## thorium zinc carbide ThZn$_4$C$_4$ (space group No. 87)
r2SCAN+SOC results
density of states within about 0.2 eV of the Fermi energy: 0.741 states/eV per atom